[r2SCAN] Y3Rh2PtZn3 in P-62m: plasma frequency = 3.96 eV, vF,rms = 4.42 ×10⁵ m/s, λ × ρ0 = 15.0 ×10⁻¹⁶ Ω m², minimum plasma frequency = 3.58 eV, maximum Drude plasma frequency = 4.63 eV, best-axis ρλ = 10.7 ×10⁻¹⁶ Ω m²
[r2SCAN] V2Ni9Pd in P4/mmm: plasma frequency = 2.41 eV, vF,rms = 2.22 ×10⁵ m/s, λ × ρ0 = 21.0 ×10⁻¹⁶ Ω m², minimum plasma frequency = 1.63 eV, maximum Drude plasma frequency = 2.72 eV, best-axis ρλ = 16.6 ×10⁻¹⁶ Ω m²
[r2SCAN] Ca5Au4Ga in P4/mmm: plasma frequency = 5.81 eV, vF,rms = 7.50 ×10⁵ m/s, λ × ρ0 = 12.0 ×10⁻¹⁶ Ω m², minimum plasma frequency = 4.91 eV, maximum Drude plasma frequency = 6.21 eV, best-axis ρλ = 10.2 ×10⁻¹⁶ Ω m²
[r2SCAN] CrCoIr3 in P-1: plasma frequency = 2.24 eV, vF,rms = 1.90 ×10⁵ m/s, λ × ρ0 = 20.7 ×10⁻¹⁶ Ω m², minimum plasma frequency = 2.01 eV, maximum Drude plasma frequency = 2.47 eV, best-axis ρλ = 17.0 ×10⁻¹⁶ Ω m²